DFT results

rev-vdW-DF2 gives solid Cu(tfac)2 (molecular crystal, space group P-1, 1 formula unit per primitive cell) (remark: this method missed its lab check on differences between like compounds; this functional's sublimation energies depend on the pseudopotentials) a sublimation energy at 0 K without ZPE of 128.4 kJ mol⁻¹, a ΔH_sub(298 K) of 121.9 kJ mol⁻¹, an energy cost of breaking up the lattice into free molecules without geometry relaxation of 131.7 kJ mol⁻¹ and a conformational energy change from the in-crystal to the relaxed gas-phase geometry of -3.3 kJ mol⁻¹.

rev-vdW-DF2 predicts that solid Ga(CH6N2)(Me)3 (CH6N2 has SMILES CNN) (molecular crystal, space group P21/c, 4 formula units per primitive cell) (remark: this method missed its lab check on differences between like compounds; this functional's sublimation energies depend on the pseudopotentials) has a sublimation energy at 0 K without ZPE of 92.9 kJ mol⁻¹, a ΔH_sub(298 K) of 87.9 kJ mol⁻¹, an energy cost of breaking up the lattice into free molecules without geometry relaxation of 101.5 kJ mol⁻¹ and a conformational energy change from the in-crystal to the relaxed gas-phase geometry of -8.6 kJ mol⁻¹.

rev-vdW-DF2 gives the sublimation 1/2 Ga2(C6H12NO)2(Me)4(s) → GaC8H18NO(g) (C6H12NO has SMILES CC([O-])=NC(C)(C)C) (molecular crystal, space group P-1, hypothetical packing copied from the Al analogue) (remark: this method missed its lab check on differences between like compounds; a free molecule has an imaginary mode; this functional's sublimation energies depend on the pseudopotentials) a sublimation energy at 0 K without ZPE of 81.4 kJ mol⁻¹ and a ΔH_sub(298 K) of 76.2 kJ mol⁻¹.

r²SCAN-D4//rev-vdW-DF2 predicts that solid C5H10Ge (SMILES C#[C][Ge]([CH3])([CH3])[CH3]) (molecular crystal, space group P21, 6 formula units per primitive cell, hypothetical packing copied from the Si analogue) (remark: the same calculation in rev-vdW-DF2 missed its lab check on differences between like compounds) has a sublimation energy at 0 K without ZPE of 50.9 kJ mol⁻¹, a sublimation enthalpy at 298 K, estimated as the static lattice energy magnitude minus 2RT of 46.0 kJ mol⁻¹ and a D4 contribution to ΔE_sub (static) of 30.5 kJ mol⁻¹.

r²SCAN-D4//rev-vdW-DF2 predicts that solid Ga(iPr-amd)2Cl (molecular crystal, space group C2/c, 2 formula units per primitive cell) (remark: the same calculation in rev-vdW-DF2 missed its lab check on differences between like compounds) has a sublimation energy at 0 K without ZPE of 131.5 kJ mol⁻¹, a sublimation enthalpy at 298 K, estimated as the static lattice energy magnitude minus 2RT of 126.5 kJ mol⁻¹ and a D4 contribution to ΔE_sub (static) of 83.5 kJ mol⁻¹.

r²SCAN+rVV10//rev-vdW-DF2 gives solid Ru(C11H19Si)2 (C11H19Si has SMILES CC(C)(C)[Si](C)(C)[c-]1cccc1) (molecular crystal, space group Pbcn, 4 formula units per primitive cell, hypothetical packing copied from the Fe analogue) (remark: the same calculation in rev-vdW-DF2 missed its lab check on differences between like compounds) a sublimation energy at 0 K without ZPE of 138.6 kJ mol⁻¹ and a sublimation enthalpy at 298 K, estimated as the static lattice energy magnitude minus 2RT of 133.7 kJ mol⁻¹.

r²SCAN-D4//rev-vdW-DF2 gives solid C15H30N3O6Sb (SMILES CCN(CC)C(=O)[O][Sb]([O]C(=O)N(CC)CC)[O]C(=O)N(CC)CC) (molecular crystal, space group R-3, 2 formula units per primitive cell) (remark: the same calculation in rev-vdW-DF2 missed its lab check on differences between like compounds) a sublimation energy at 0 K without ZPE of 171.8 kJ mol⁻¹, a sublimation enthalpy at 298 K, estimated as the static lattice energy magnitude minus 2RT of 166.9 kJ mol⁻¹ and a D4 contribution to ΔE_sub (static) of 93.8 kJ mol⁻¹.

rev-vdW-DF2 predicts that the sublimation Cu3(C5H7N2)3(s) → Cu3(C5H7N2)3(g) (C5H7N2 has SMILES Cc1cc(C)[n-]n1) (molecular crystal, space group P-1, 2 formula units per primitive cell) (remark: this method missed its lab check on differences between like compounds; this functional's sublimation energies depend on the pseudopotentials) has a sublimation energy at 0 K without ZPE of 181.4 kJ mol⁻¹, a sublimation enthalpy at 298 K, estimated as the static lattice energy magnitude minus 2RT of 176.4 kJ mol⁻¹, an energy cost of breaking up the lattice into free molecules without geometry relaxation of 189.0 kJ mol⁻¹ and a conformational energy change from the in-crystal to the relaxed gas-phase geometry of -7.6 kJ mol⁻¹.

PBE0-D4//rev-vdW-DF2 predicts that solid Ta(C5H15N2Si)2(C7H7)(NtBu) (C5H15N2Si has SMILES CN(C)[N-][Si](C)(C)C, C7H7 has SMILES [CH2-]c1ccccc1) (molecular crystal, space group P21/c, 4 formula units per primitive cell) (remark: the same calculation in rev-vdW-DF2 missed its lab check on differences between like compounds) has a sublimation energy at 0 K without ZPE of 126.2 kJ mol⁻¹, a sublimation enthalpy at 298 K, estimated as the static lattice energy magnitude minus 2RT of 121.2 kJ mol⁻¹ and a D4 contribution to ΔE_sub (static) of 142.1 kJ mol⁻¹.

rev-vdW-DF2 predicts that the sublimation 1/2 Cu2(C5H10NSe2)4(s) → CuC10H20N2Se4(g) (C5H10NSe2 has SMILES CCN(CC)C(=[Se])[Se-]) (molecular crystal, space group P21/c, 2 formula units per primitive cell) (remark: this method missed its lab check on differences between like compounds; this functional's sublimation energies depend on the pseudopotentials) has a sublimation energy at 0 K without ZPE of 175.6 kJ mol⁻¹ and a sublimation enthalpy at 298 K, estimated as the static lattice energy magnitude minus 2RT of 170.7 kJ mol⁻¹.

r²SCAN-D4//rev-vdW-DF2 gives solid C8H18Ge2 (SMILES [CH3][Ge]([CH3])([CH3])[C]#[C][Ge]([CH3])([CH3])[CH3]) (molecular crystal, space group P21/c, 2 formula units per primitive cell, hypothetical packing copied from the Si analogue) (remark: the same calculation in rev-vdW-DF2 missed its lab check on differences between like compounds) a sublimation energy at 0 K without ZPE of 76.0 kJ mol⁻¹, a ΔH_sub(298 K) of 69.5 kJ mol⁻¹ and a D4 contribution to ΔE_sub (static) of 49.5 kJ mol⁻¹.

r²SCAN+rVV10//rev-vdW-DF2 gives solid Al(C7H19Si2)2(C5H11Si) (C7H19Si2 has SMILES C[Si](C)(C)[CH-][Si](C)(C)C, C5H11Si has SMILES [CH-]=C[Si](C)(C)C) (molecular crystal, space group P-1, 2 formula units per primitive cell) (remark: the same calculation in rev-vdW-DF2 missed its lab check on differences between like compounds) a sublimation energy at 0 K without ZPE of 132.8 kJ mol⁻¹ and a sublimation enthalpy at 298 K, estimated as the static lattice energy magnitude minus 2RT of 127.9 kJ mol⁻¹.

PBE0-D4//rev-vdW-DF2 gives solid Ru(C9H12)(C6H10)(CO) (C9H12 has SMILES C1=CC2CC=CC(C1)C2, C6H10 has SMILES C=C(C)C(=C)C) (molecular crystal, space group P-1, 2 formula units per primitive cell) (remark: the same calculation in rev-vdW-DF2 missed its lab check on differences between like compounds) a sublimation energy at 0 K without ZPE of 93.4 kJ mol⁻¹, a sublimation enthalpy at 298 K, estimated as the static lattice energy magnitude minus 2RT of 88.5 kJ mol⁻¹ and a D4 contribution to ΔE_sub (static) of 109.0 kJ mol⁻¹.

rev-vdW-DF2 predicts that the sublimation 1/2 Hf2(hmds)2(NMe2)4Cl2(s) → HfC10ClH30N3Si2(g) (molecular crystal, space group C2/c, 2 formula units per primitive cell) (remark: this method missed its lab check on differences between like compounds; this functional's sublimation energies depend on the pseudopotentials) has a sublimation energy at 0 K without ZPE of 121.3 kJ mol⁻¹ and a sublimation enthalpy at 298 K, estimated as the static lattice energy magnitude minus 2RT of 116.3 kJ mol⁻¹.

r²SCAN-D4//rev-vdW-DF2 predicts that solid Sn(C8H14NS2)2(Me)2 (C8H14NS2 has SMILES CN(C(=S)[S-])C1CCCCC1) (molecular crystal, space group Pnma, 4 formula units per primitive cell) (remark: the same calculation in rev-vdW-DF2 missed its lab check on differences between like compounds) has a sublimation energy at 0 K without ZPE of 167.1 kJ mol⁻¹, a sublimation enthalpy at 298 K, estimated as the static lattice energy magnitude minus 2RT of 162.1 kJ mol⁻¹ and a D4 contribution to ΔE_sub (static) of 112.2 kJ mol⁻¹.

r²SCAN-D4//rev-vdW-DF2 gives solid Pd(C8H11O2)2 (C8H11O2 has SMILES CC(=O)C1=C([O-])CCCC1) (molecular crystal, space group Pbca, 4 formula units per primitive cell) (remark: the same calculation in rev-vdW-DF2 missed its lab check on differences between like compounds) a sublimation energy at 0 K without ZPE of 156.2 kJ mol⁻¹, a sublimation enthalpy at 298 K, estimated as the static lattice energy magnitude minus 2RT of 151.3 kJ mol⁻¹ and a D4 contribution to ΔE_sub (static) of 92.0 kJ mol⁻¹.

r²SCAN+rVV10//rev-vdW-DF2 predicts that solid scandium acetylacetonate (Sc(acac)3) (molecular crystal, space group Pbca, 8 formula units per primitive cell, hypothetical packing copied from the V analogue) (remark: the same calculation in rev-vdW-DF2 missed its lab check on differences between like compounds) has a sublimation energy at 0 K without ZPE of 148.8 kJ mol⁻¹ and a ΔH_sub(298 K) of 143.5 kJ mol⁻¹.

r²SCAN-D4//rev-vdW-DF2 predicts that solid-phase Ga(C₆H₁₅N)Cl₃ (with C₆H₁₅N given by the SMILES CCN(CC)CC) (molecular crystal, space group Pna21, 4 formula units per primitive cell, hypothetical packing copied from the Al analogue, an ordered model of a disordered crystal) (remark: the same calculation in rev-vdW-DF2 missed its lab check on differences between like compounds) has a sublimation energy at 0 K without ZPE of 103.6 kJ mol⁻¹, a sublimation enthalpy at 298 K, estimated as the static lattice energy magnitude minus 2RT of 98.7 kJ mol⁻¹ and a D4 contribution to ΔE_sub (static) of 51.4 kJ mol⁻¹.

PBE0-D4//rev-vdW-DF2 gives solid Ni(C13H15)2 (C13H15 has SMILES CC(C)(C)[c-]1ccc2ccccc21) (molecular crystal, space group P-1, 2 formula units per primitive cell) (remark: the same calculation in rev-vdW-DF2 missed its lab check on differences between like compounds; the crystal's structure is less sure, from a coarse mesh) a sublimation energy at 0 K without ZPE of 123.4 kJ mol⁻¹, a sublimation enthalpy at 298 K, estimated as the static lattice energy magnitude minus 2RT of 118.4 kJ mol⁻¹ and a D4 contribution to ΔE_sub (static) of 146.3 kJ mol⁻¹.

r²SCAN-D4//rev-vdW-DF2 gives solid Ga(C5H10NOS)3 (C5H10NOS has SMILES CCN(CC)C(=O)[S-]) (molecular crystal, space group P-1, 2 formula units per primitive cell, hypothetical packing copied from the In analogue) (remark: the same calculation in rev-vdW-DF2 missed its lab check on differences between like compounds) a sublimation energy at 0 K without ZPE of 158.2 kJ mol⁻¹, a sublimation enthalpy at 298 K, estimated as the static lattice energy magnitude minus 2RT of 153.2 kJ mol⁻¹ and a D4 contribution to ΔE_sub (static) of 100.5 kJ mol⁻¹.

PBE0-D4//rev-vdW-DF2 predicts that the sublimation 1/2 Cd2(S2CNEt2)4(s) → CdC10H20N2S4(g) (molecular crystal, space group P21/c, 2 formula units per primitive cell) (remark: the same calculation in rev-vdW-DF2 missed its lab check on differences between like compounds) has a sublimation energy at 0 K without ZPE of 158.4 kJ mol⁻¹ and a ΔH_sub(298 K) of 154.8 kJ mol⁻¹.

PBE0-D4//rev-vdW-DF2 gives solid Mo(C11H11)(allyl)(CO)2 (C11H11 has SMILES Cc1ccc(C)[c-]2cccc12) (molecular crystal, space group P21/c, 4 formula units per primitive cell) (remark: the same calculation in rev-vdW-DF2 missed its lab check on differences between like compounds) a sublimation energy at 0 K without ZPE of 104.7 kJ mol⁻¹, a sublimation enthalpy at 298 K, estimated as the static lattice energy magnitude minus 2RT of 99.8 kJ mol⁻¹ and a D4 contribution to ΔE_sub (static) of 108.9 kJ mol⁻¹.

r²SCAN+rVV10//rev-vdW-DF2 gives solid Fe(tmeda)(hfac)2 (molecular crystal, space group P21/c, 4 formula units per primitive cell) (remark: the same calculation in rev-vdW-DF2 missed its lab check on differences between like compounds) a sublimation energy at 0 K without ZPE of 153.1 kJ mol⁻¹ and a sublimation enthalpy at 298 K, estimated as the static lattice energy magnitude minus 2RT of 148.1 kJ mol⁻¹.

rev-vdW-DF2 predicts that solid Zr(C14H25N2)2(NEt2)2 (C14H25N2 has SMILES CC(=NC1CCCCC1)[N-]C1CCCCC1) (molecular crystal, space group P21/c, 4 formula units per primitive cell) (remark: this method missed its lab check on differences between like compounds; this functional's sublimation energies depend on the pseudopotentials) has a sublimation energy at 0 K without ZPE of 190.3 kJ mol⁻¹, a sublimation enthalpy at 298 K, estimated as the static lattice energy magnitude minus 2RT of 185.4 kJ mol⁻¹, an energy cost of breaking up the lattice into free molecules without geometry relaxation of 198.7 kJ mol⁻¹ and a conformational energy change from the in-crystal to the relaxed gas-phase geometry of -8.4 kJ mol⁻¹.

rev-vdW-DF2 predicts that solid Sn(C10H21N2)(hmds) (C10H21N2 has SMILES CC(C)(C)N=CC[N-]C(C)(C)C) (molecular crystal, space group P-1, 2 formula units per primitive cell, an ordered model of a disordered crystal) (remark: this method missed its lab check on differences between like compounds; this functional's sublimation energies depend on the pseudopotentials) has a sublimation energy at 0 K without ZPE of 132.2 kJ mol⁻¹, a sublimation enthalpy at 298 K, estimated as the static lattice energy magnitude minus 2RT of 127.3 kJ mol⁻¹, an energy cost of breaking up the lattice into free molecules without geometry relaxation of 138.0 kJ mol⁻¹ and a conformational energy change from the in-crystal to the relaxed gas-phase geometry of -5.8 kJ mol⁻¹.

rev-vdW-DF2 gives solid Rh(cod)(C5H5) (molecular crystal, space group P21/c, 4 formula units per primitive cell, hypothetical packing copied from the Co analogue) (remark: this method missed its lab check on differences between like compounds; this functional's sublimation energies depend on the pseudopotentials) a sublimation energy at 0 K without ZPE of 103.5 kJ mol⁻¹, a ΔH_sub(298 K) of 98.0 kJ mol⁻¹, an energy cost of breaking up the lattice into free molecules without geometry relaxation of 104.6 kJ mol⁻¹ and a conformational energy change from the in-crystal to the relaxed gas-phase geometry of -1.1 kJ mol⁻¹.

rev-vdW-DF2 gives solid Zr(C17H33N2Si2)(Me) (C17H33N2Si2 has SMILES CC(C)(C)[N-][Si](C)(C)c1cc[c-]([Si](C)(C)[N-]C(C)(C)C)c1) (molecular crystal, space group P21/c, 4 formula units per primitive cell) (remark: this method missed its lab check on differences between like compounds; this functional's sublimation energies depend on the pseudopotentials) a sublimation energy at 0 K without ZPE of 125.0 kJ mol⁻¹, a sublimation enthalpy at 298 K, estimated as the static lattice energy magnitude minus 2RT of 120.0 kJ mol⁻¹, an energy cost of breaking up the lattice into free molecules without geometry relaxation of 128.7 kJ mol⁻¹ and a conformational energy change from the in-crystal to the relaxed gas-phase geometry of -3.8 kJ mol⁻¹.

PBE0-D4//rev-vdW-DF2 predicts that solid Ti(C16H22N2Si)(NMe2)2 (C16H22N2Si has SMILES Cc1c(C)c(C)[c-]([Si](C)(C)[N-]c2ccccn2)c1C) (molecular crystal, space group P21/c, 4 formula units per primitive cell) (remark: the same calculation in rev-vdW-DF2 missed its lab check on differences between like compounds) has a sublimation energy at 0 K without ZPE of 119.9 kJ mol⁻¹, a sublimation enthalpy at 298 K, estimated as the static lattice energy magnitude minus 2RT of 114.9 kJ mol⁻¹ and a D4 contribution to ΔE_sub (static) of 135.5 kJ mol⁻¹.

PBE0-D4//rev-vdW-DF2 predicts that solid Sc(C7H9O2)3 (C7H9O2 has SMILES CC(=O)C1=C([O-])CCC1) (molecular crystal, space group P21/c, 4 formula units per primitive cell, hypothetical packing copied from the Al analogue) (remark: the same calculation in rev-vdW-DF2 missed its lab check on differences between like compounds) has a sublimation energy at 0 K without ZPE of 168.2 kJ mol⁻¹, a sublimation enthalpy at 298 K, estimated as the static lattice energy magnitude minus 2RT of 163.2 kJ mol⁻¹ and a D4 contribution to ΔE_sub (static) of 175.4 kJ mol⁻¹.

PBE0-D4//rev-vdW-DF2 predicts that solid Ti(C11H20N3)(iPr-guan)(NMe2)2 (C11H20N3 has SMILES CC(C)(C)n1ccn(C(C)(C)C)c1=[N-]) (molecular crystal, space group P212121, 4 formula units per primitive cell) (remark: the same calculation in rev-vdW-DF2 missed its lab check on differences between like compounds) has a sublimation energy at 0 K without ZPE of 118.4 kJ mol⁻¹, a sublimation enthalpy at 298 K, estimated as the static lattice energy magnitude minus 2RT of 113.4 kJ mol⁻¹ and a D4 contribution to ΔE_sub (static) of 142.3 kJ mol⁻¹.

PBE0-D4//rev-vdW-DF2 predicts that the sublimation Zr2(thd)2(OiPr)6(s) → Zr2(thd)2(OiPr)6(g) (molecular crystal, space group P-1, 1 formula unit per primitive cell, an ordered model of a disordered crystal) (remark: the same calculation in rev-vdW-DF2 missed its lab check on differences between like compounds) has a sublimation energy at 0 K without ZPE of 155.0 kJ mol⁻¹, a ΔH_sub(298 K) of 153.2 kJ mol⁻¹ and a D4 contribution to ΔE_sub (static) of 191.9 kJ mol⁻¹.

r²SCAN+rVV10//rev-vdW-DF2 gives solid Zr(C8H11)2Cl2 (C8H11 has SMILES Cc1c[c-](C)cc1C) (molecular crystal, space group C2/c, 2 formula units per primitive cell) (remark: the same calculation in rev-vdW-DF2 missed its lab check on differences between like compounds) a sublimation energy at 0 K without ZPE of 142.2 kJ mol⁻¹ and a sublimation enthalpy at 298 K, estimated as the static lattice energy magnitude minus 2RT of 137.2 kJ mol⁻¹.